First-principles data

Within PBEsol on rescaled r²SCAN geometries, a substrate-free layer, 1.86 nm thick, parallel to the (111) plane of nickel disilicide (Fm-3m) (18-atomic-layer slab, Si-terminated on both sides, unrelaxed spacing of 0.78 Å to the subsurface Ni layer) (remark: not checked against measurements) is found to have an excess energy over the bulk crystal (0 K) of 0.109 eV/atom and an excess energy per nominal surface area (0 K) of 1.25 J/m².
A free-standing [110] NW (diameter 0.79 nm) of molybdenum (Im-3m) (14 atoms per unit cell) was studied in RPBE on rescaled r²SCAN geometries (remark: not checked against measurements), where its excess energy over the bulk crystal (0 K) equals 1.445 eV/atom and its excess energy per nominal surface area (0 K) equals 2.89 J/m².